DFT results

SrAl2O(BO3)2 (space group R-3c) by r2SCAN -> crystallographic density Dx 2.73 g/cm³, decomposition energy ΔEd (compound minus competing phases) 22 meV/atom, E_coh 6.50 eV atom⁻¹
Y2NF2 (space group P-3m1) by r2SCAN+D4 -> bulk elastic modulus 117 GPa
CaY3O2N2 (space group C2/m) by r2SCAN -> decomposition energy ΔEd (compound minus competing phases) 36 meV/atom, density of states at the Fermi level 0.16 per eV per atom
PdScO2 (space group R-3m) by PBEsol -> magnetic moment per atom 0.0 μ_B/atom
In3GaSb4 (space group P-43m) by Boltzmann equation in r2SCAN+rVV10 -> Wigner coherence term as a fraction of the total lattice thermal conductivity at 300 K (r2SCAN, Boltzmann transport) 0.94 %, ratio of maximum to minimum directional lattice thermal conductivity at 300 K from the Boltzmann transport equation with the r2SCAN functional 1.00, lattice thermal conductivity along the least conductive direction at 300 K (BTE, r2SCAN) 11.78 W/m·K, mean relative phonon linewidth at 300 K (BTE, r2SCAN) 0.83 %, mean phonon thermal conductivity κph at 300 K calculated using r2SCAN with van der Waals corrections 11.8 W/m·K
germanium(IV) oxide (space group Pbcn) by HSE06 -> formation energy per atom -1.7 eV atom⁻¹ [lab value: GeO2 (hexagonal, P3121): formation enthalpy = -551 kJ/mol, or -1.904 eV/atom (298 K)]
Y2Ir3Ge5 (space group P4/mnc) by r2SCAN -> formation energy per atom -0.6 eV atom⁻¹
TiMnGe (space group P-62m) by revTPSS -> magnetic moment per atom 0.0 μ_B/atom